DFT results

r²SCAN gives a (11-20) slab of Sc4Pd2AuIn in R-3m (7.1 Å film) a work function Φ of 3.72 eV. optB86b-vdW predicts that a (11-20) slab of PdCo2NiGe2 in P3m1 (6.0 Å film) has a density of states within about 0.2 eV of the Fermi energy of 0.896 states/eV per atom, a spin polarization near the Fermi level of -27.53 % and a max. atomic spin moment ms of 0.849 μB. rev-vdW-DF2 gives a 2D slab of CuO2 in R-3m (4 layers) a work function Φ of 7.85 eV. HSE predicts that YIn3Ir4O14 in R-3m has a density of states within about 0.4 eV of the Fermi energy of 0.154 states/eV per atom, a spin polarization near the Fermi level of -36.27 % and a max. atomic spin moment ms of 0.968 μB. GGA-PBEsol gives a (110) slab of ScPtPdIn in F-43m (6.9 Å film) a specific surface energy of 1.32 J/m². PET-MAD-S 1.6 (machine-learned potential) predicts that TaNb2MoW2 in C2/m has a heat of formation of -0.05 eV per atom. GGA-PBEsol gives Ti-site Zr (site 1 of 6) in Ti6V2CN3 in Cm (1 in 18) a density of states within about 0.4 eV of the Fermi energy of 0.620 states/eV per atom. GGA-PBEsol predicts that a (001) slab of Rh5Pt4 in I4/mmm (3.8 Å film) has a density of states within about 0.2 eV of the Fermi energy of 1.850 states/eV per atom. r²SCAN gives Sb-site As in Sc4CuC2Sb in P-6m2 (1 in 4) a density of states within about 0.4 eV of the Fermi energy of 0.492 states/eV per atom. PBEsol+SOC gives a (111) slab of Co3Pd in Pm-3m (4.1 Å film) a total magnetic moment per atom of 1.44 μ_B/atom. r²SCAN predicts that a neutral Pd-on-Pt antisite defect in RhPt3Pd3 in R-3 (28-atom cell) has a mean outward relaxation of the nearest neighbours around the defect of 0.000 angstrom and a largest displacement of a host atom of 0.016 angstrom. GGA-PBEsol gives CaRhCoP2 in I-4m2 a volume of 14.5 Å³/atom.